[r²SCAN+rVV10] clean Cu(111) surface, surface Cu atom (bonded to 9 Cu, and to N of the adsorbate; 0.3 Å above the adsorbate-free surface's top heavy atom) beside intact adsorbed SiMe3(NMe2), coverage = 1.14/nm2: shortest Cu-Cu bond distance = 2.53 angstrom, longest Cu-Cu bond distance = 2.68 angstrom, length of the Cu-N bond to the adsorbed species = 2.32 angstrom